r2SCAN+U predicts that the rubidium chromium selenide Rb2CrSe3 [Cmcm, No. 63] has a D_calc of 4.04 g/cm³, an energy relative to competing phases of 97 meV atom⁻¹ and a density of states at the Fermi level of 0.39 per eV per atom.